DFT results

Nb2RuMo (space group P4/mmm)
functional: PBEsol
lowest optical-branch frequency at the BZ center (negative for an imaginary mode): 124.3 cm-1

BiCuCa (space group #129)
functional: LAK
D(E) averaged from about 0.2 eV below to about 0.2 eV above EF: 0.105 states/eV per atom